First-principles data

Crystal & Case & Method & Result \\
\hline
[Ce(C$_{2}$HO$_{4}$)(H$_{2}$O)$_{7}$]²⁺(aq) & capped square antiprismatic, doublet, ligand bound by 2 carboxyl O, protonated at carboxyl O; ligand, in any protonation state: oxalate & ωB97M-V/SMD//B3LYP-D4 with no outer waters & intrinsic atomic orbital charge on Ce 1.48 e; intrinsic atomic orbital charge on the oxalate ligand -0.62 e; mean intrinsic atomic orbital charge per water ligand 0.16 e; intrinsic atomic orbital charge on the most positive H 0.439 e; spin population on Ce 1.01 \\
[CeF6]2- in aqueous media & octahedrally coordinated, singlet spin state & ωB97M-V/SMD//B3LYP-D4 with no outer waters & intrinsic atomic orbital charge on Ce 1.33 e; mean intrinsic atomic orbital charge per F ligand -0.55 e \\